With r2SCAN ΔSCF, we obtain for the O atom (of those within 4 Å) whose 1s level changes most at an O vacancy (charge 0) in amorphous InGaZnO$_{4}$ with a low mass density of 4.75 g cm⁻³ (remark: not checked against measurements; a learned potential made the glass; some sites aren't minima in HSE06; some sites include a lasting rearrangement of the glass) a mean O 1s core-level binding-energy shift over 30 sites (relative to the O mean in the defect-free film) of -0.19 eV, an E$_{b}$(O 1s, lowest of 30 sites) − E$_{b}$(O 1s, defect-free film mean) of -1.01 eV, a highest of 30 site-resolved oxygen 1s binding-energy shifts, with the oxygen mean in the defect-free film taken as zero of 0.66 eV, a site-to-site variation (1σ) in the O 1s core-level shift across 30 sites of 0.47 eV, a site-averaged oxygen 1s core-electron binding energy shift (ΔCEBE) for the 5 sites bonded to 2 indium and 1 gallium atoms, relative to the oxygen mean in the defect-free film of -0.30 eV and a site-averaged oxygen 1s core-electron binding energy shift (ΔCEBE) for the 5 sites bonded to 2 indium and 1 zinc atoms, relative to the oxygen mean in the defect-free film of -0.50 eV.